With r2SCAN with HSE06 band edges, we obtain for a Be-for-Ga substitution in Ga7AlAs8 (F-43m) (ordered alloy, Wyckoff position 4a, coordinated by 4 As at an average distance of 2.46 Å, chemical potentials referenced to the elemental phases) (remark: not checked against measurements) a formation energy with Fermi level in mid gap of 0.32 eV and a most stable charge with Fermi level in mid gap of -1 e.